DFT results

We ran r²SCAN+rVV10 on Ta<sub>2</sub>Ge [I4/mcm, tetragonal] and found that its density of states within about 0.2 eV of the Fermi energy is 0.558 states/eV per atom.